solid Zn(C11H11N2)2 (C11H11N2 has SMILES Cc1cc(C)c(-c2ccccn2)[n-]1), crystalline molecular solid, P-1 symmetry, primitive-cell Z = 4
functional: rev-vdW-DF2
average length of the Zn–N bonds: 2.007 Å
minimum intermolecular C–H distance: 2.53 Å
closest approach of hydrogen atoms in different molecules: 2.05 Å
minimum intermolecular N–H distance: 2.59 Å
minimum intermolecular Zn–C distance: 4.06 Å